Calculated properties

## Al(CH3CH(CH2)CH3)2F adsorbed on Al-terminated γ-TiAl(110)
optB88-vdW//rev-vdW-DF2 results
remark: the same calculation in rev-vdW-DF2 missed its lab check
adsorption energy (negative if bound): -1.77 eV
formation energy (against Al(s), CH4(g), HF(g) and H2(g)): 1.77 eV

## monoclinic hafnium oxide (P21/c, no. 14), O vacancy defect neighboring La substituting for Hf, charge -2, spin 1/2, on the O site with 3 Hf at a mean 2.08 Å, about C1 symmetry, nucleus: Hf with 7 O at 2.10 to 2.24 Å, 3.27 Å from the atom with the most spin
r²SCAN on HSE06 geometries results
net spin on the atom (in its Voronoi cell): 0.118 electrons

## gaseous SbBr2(NH2), name: amidodibromoantimony
binary-encounter-Bethe (BEB) theory on Hartree-Fock orbitals with an ωB97M-V threshold results
remark: not checked against measurements
total electron-impact ionization cross section at 10 eV: 0.0361 Å²
total electron-impact ionization cross section at 12 eV: 0.710 Å²
total electron-impact ionization cross section at 15 eV: 3.01 Å²
total electron-impact ionization cross section at 20 eV: 6.60 Å²
total electron-impact ionization cross section at 30 eV: 11.0 Å²
total electron-impact ionization cross section at 50 eV: 14.1 Å²

## amorphous In2O3 (a-In2O3), O atom (bonded to 3 In; 3.27 Å from the defect) at an O vacancy (charge 0; the missing O was bonded to 4 In; nearest metals In at 1.8 Å, In at 2.2 Å, In at 2.9 Å, In at 3.0 Å and In at 3.1 Å)
HSE06 on r²SCAN geometries results
remark: such values missed their lab check; a learned potential made the glass; it may ionize in a larger cell; includes a lasting rearrangement of the glass
quadrupole coupling C_Q of ¹⁷O: 5.76 MHz

## the reaction CF2C(O)CC(CF3)O* → CF3C(O)CC(CF)O* + F* on Cu(111)
optB88-vdW//rev-vdW-DF2 results
remark: not checked against measurements
reaction energy (each species adsorbed separately): 0.00 eV

## the gas-phase dissociative ionization e⁻ + YCl3(NHMe2) → YCl2(NHMe2) + Cl⁺ + 2 e⁻
ωB97M-V//ωB97X-D3(BJ) results
remark: not checked against measurements
thermochemical threshold energy at 0 K: 18.78 eV

## Ru (P63/mmc), free-standing 0.64 nm thick (0001) film, 3 atomic layers, with 7.9 Cl atoms/nm² adsorbed in an ordered layer on the top face, 300 K, current along [1-100]
r²SCAN results
remark: not checked against measurements; the adsorbed atoms are so close that they probably repel and overlap
ballistic conductance per width (Fermi level shifted by -0.2 eV): 12.3 G₀/nm
ballistic conductance per width (Fermi level shifted by -0.1 eV): 12.2 G₀/nm
ballistic conductance per width (Fermi level shifted by +0.1 eV): 11.9 G₀/nm
ballistic conductance per width (Fermi level shifted by +0.2 eV): 12.0 G₀/nm

## h-boron nitride, Ru substituting for B, in the growth that favours it most, with chemical potentials relative to the elements of 0 eV for Ru and -1.77 eV for B
r²SCAN+rVV10 with HSE06 band edges results
remark: not converged with the cell's size; an unsure finite-size correction; not checked against measurements
formation energy with Fermi level at valence band top (charge +2): 3.77 eV
formation energy with Fermi level at valence band top (charge -3): 19.84 eV

## W(NtBu)2(NMe2)2 adsorbed on Si0.5Ge0.5(100)-(2×1), with one H on each dimer atom, coverage 0.41 per nm², intact
rev-vdW-DF2//r²SCAN+rVV10 results
remark: not checked against measurements; one random arrangement of the alloy
adsorption energy (negative if bound): -0.63 eV

## SiFI2(a) → SiFI(a) + I(a) on the Si-terminated (111) face of NiSi2
rev-vdW-DF2 results
Si-I distance in the transition state (breaking bond): 2.81 Å
magnitude of the transition state's imaginary frequency (rigid slab): 50 cm-1
net Bader charge on the adsorbate in the transition state: -0.25 e
zero-point correction to the forward barrier: -0.02 eV

## SiMe3(OH) adsorbed on bare cubic TaN(100), distorted, coverage 0.65 per nm², reacted: split into SiC3H9 (on N) and OH (on Ta), 1 Si-O bond opened
rev-vdW-DF2 results
remark: the same calculation in r2SCAN+rVV10 missed its lab check; the thin slab distorts; the surface is metastable, as it has a lower form; other products may be lower
reactive adsorption energy from the gas (negative if exothermic): -1.26 eV

## aluminum arsenide, Au substituting for Al
r²SCAN with HSE06 band edges results
remark: spin-orbit coupling matters here, and is left out; less sure for a partly filled d or f shell
transition level above valence band (0/-1): 0.91 eV
transition level below conduction band (0/-1): 1.17 eV
transition level above valence band (-1/-2): 1.47 eV
transition level below conduction band (-1/-2): 0.62 eV

## 1T-nickel ditelluride (P-3m1, no. 164), r2SCAN structure
LAK + Boltzmann transport with a constant mean free path results
remark: not checked against measurements; without dispersion, so weakly bound layers or chains may lie too far apart
transverse orbital magnetoresistance Δρ/ρ (averaged over three axes, with field times mean free path at 100 T nm): 1.8 %
transverse orbital magnetoresistance Δρ/ρ (averaged over three axes, with field times mean free path at 1000 T nm): 49 %
longitudinal orbital magnetoresistance Δρ/ρ (averaged over three axes, with field times mean free path at 100 T nm): 1.1 %
longitudinal orbital magnetoresistance Δρ/ρ (averaged over three axes, with field times mean free path at 1000 T nm): 30 %

## N on O's site in amorphous InGaZnO4 of low density (5.53 g/cm³), at an O site originally bonded to Ga at 1.90 Å, Zn at 2.02 Å, In at 2.11 Å, Zn at 2.12 Å, Fermi level at the conduction band minimum, against ½N2 and ½O2
HSE06 (relaxed in HSE06) results
remark: a learned potential made the glass; not checked against measurements, and a related check on crystals missed; one site in one model
formation energy (charge +1): 5.53 eV
formation energy (charge 0): 4.96 eV
formation energy (charge -1): 3.66 eV

## TiN (100), bare, reaction Ru(dmbd)(CO)3 → Ru(dmbd)(CO)2* + CO* (Ru(dmbd)(CO)3 = tricarbonyl(2,3-dimethylbutadiene)ruthenium) at a full inhibitor layer of trimethoxy(propyl)silane (bound by Si(nPr)(OMe)3 → SiC5H13O2* + CH3O*; 1.7 per nm²), 1.78 nm² cell
rev-vdW-DF2//r²SCAN+rVV10 results
remark: not checked against measurements; an unconfirmed saddle; its electronic state is in doubt
activation barrier (from the adsorbed state): 1.65 eV

## a-Si3N4 surface at coverages of 4.3 nm⁻² for NH2 and 4.3 nm⁻² for NH, O atom (bonded to Ru; accepting 2 H bonds from N) of intact adsorbed RuO4, coverage 0.86 per nm²
r²SCAN ΔSCF on r²SCAN+rVV10 geometries results
remark: not checked against measurements; one small patch, and a learned potential made the glass; the surface is metastable, as it has a lower form; a bond of the surface opens; less sure, as electrons probably drifted into a level that the hole pulls down
core-level O 1s binding-energy shift (relative to O bonded to Ru in gaseous RuO4): -4.76 eV
final-state (screening) part of the O 1s shift (relative to O bonded to Ru in gaseous RuO4): -2.15 eV

## Nd-doped wurtzite GaN with Nd on 4.17% of cation sites, stress-free, one quasi-random Ga46Nd2N48 cell, uniform polarization reversal through the layered hexagonal structure
r²SCAN+rVV10 results
remark: this method missed its lab check; real films switch at far lower fields
intrinsic coercive field from the path's steepest slope (forward): 38.9 MV/cm
intrinsic coercive field from the path's steepest slope (backward): 38.9 MV/cm

## gaseous CuCp(PH3), name: (cyclopentadienyl)(phosphine)copper
ωB97M-V//ωB97X-D3(BJ) results
change in the cation's energy on relaxing from the neutral's geometry: -0.15 eV

## amorphous In-Ga-Zn-O (In:Ga:Zn = 5:1:6), O atom (neighbours Ga at 1.83 Å (which has 4 O), In at 2.07 Å (5 O), In at 2.19 Å (6 O)), defect-free, quenched sample 2
r²SCAN results
remark: not checked against measurements; a learned potential made the glass
initial-state O 1s binding-energy shift (relative to its element's mean in the defect-free film): -0.26 eV

## tetragonal CuZrSiAs (P4/nmm, no. 129), r2SCAN structure
r²SCAN + Boltzmann transport with a constant relaxation time results
remark: this method missed its lab check on Hall coefficients for a constant mean free path; a component's sign depends on the scattering that is assumed; so anisotropic that a polycrystal's value can lie far from the mean
ordinary weak-field Hall coefficient at 295 K (negative if electron-like) (field along a): -5.74 ×10⁻¹⁰ m³/C
ordinary weak-field Hall coefficient at 295 K (negative if electron-like) (field along c): 3.85 ×10⁻¹⁰ m³/C
ordinary weak-field Hall coefficient at 295 K (negative if electron-like) (averaged over directions): -2.54 ×10⁻¹⁰ m³/C

## bare (010) surface of β-Ga2O3, reaction GaCl3(PMe3)* + PMe3(g) → GaCl3(PMe3)2* at a top Ga atom (originally bonded to 3 O), 1.37 nm² cell
ωB97M-V//r²SCAN+rVV10 results
remark: not checked against measurements; a state may be metastable; the surface is metastable, as it has a lower form
reaction energy of the ligand's uptake: -0.63 eV

## Si substituting for Ti at the (011) twin boundary in C54 TiSi2, 0.88 solute atoms per nm², with a the shortest axis and c the longest
RPBE results
remark: not checked against measurements
segregation energy from the same sort of site in bulk TiSi2 (negative if bound) (most stable site): -0.79 eV

## a single Mo adatom on two layers of pseudomorphic Ru on Ir(111)
GGA-PBEsol results
remark: the same calculation in r2SCAN+rVV10 missed its lab check on metal adatoms; the added element's arrangement is assumed
adsorption energy from the free atom (negative if bound): -6.136 eV

## perovskite SrTiO3 with 3 Ba for Sr in 4 formula units, lowest arrangement found, (001) film at +2% biaxial strain, space group Pmm2, pseudocubic axes a ≤ b, single domain at 0 K and fixed strain
r²SCAN+rVV10 with PBEsol's Born charges and ε∞ results
remark: this method missed its lab check; for one orientation of the dopants; the cell is polar, so this may be a frozen ferroelectric's response; omits the quantum motion that keeps real SrTiO3 non-polar
mean static permittivity: 61.6
static permittivity normal to the film: 118
static permittivity along a: 33.4
static permittivity along b: 33.4
static permittivity along c: 118